Computed values

When tetragonal Al4C2SeS [No. 82] (temperature: 900) is calculated with r2SCAN, the r2SCAN BTE lattice thermal conductivity along c at 900 K is 10.29 W/mK.
We ran r2SCAN on CdSiN2 [Pna21] (temperature: 900) and found that its r2SCAN BTE lattice thermal conductivity along c at 900 K is 7.51 W/mK.